Computed values

NbO8ScTaY (P2) | PBEsol | hole conductivity effective mass (directional harmonic mean): 1.918 m_0